Crystal	Symmetry	Theory	Result
CuGaScTi	F-43m	r2SCAN meta-GGA	Sc 3d electron count per atom (filled states) 2.0; band center ε_3d − E_F of occupied Sc states -1.85 eV; Ti 3d electron count per atom (filled states) 2.9; band center ε_3d − E_F of occupied Ti states -1.38 eV; Cu 3d electron count per atom (filled states) 9.7; band center ε_3d − E_F of occupied Cu states -3.10 eV
AuBi3Pd6	C2/m	r2SCAN meta-GGA	Bi 6p electron count per atom (filled states) 3.1; band center ε_6p − E_F of occupied Bi states -3.70 eV
Pd3SnTi	Cmcm	r2SCAN meta-GGA	Ti 3d electron count per atom (filled states) 2.7; band center ε_3d − E_F of occupied Ti states -2.17 eV; Pd 4d electron count per atom (filled states) 9.3; band center ε_4d − E_F of occupied Pd states -3.42 eV; Sn 5s electron count per atom (filled states) 1.3; band center ε_5s − E_F of occupied Sn states -8.43 eV
Al5LaPd	P4/mmm	r2SCAN meta-GGA	Al 3p electron count per atom (filled states) 2.0; band center ε_3p − E_F of occupied Al states -3.36 eV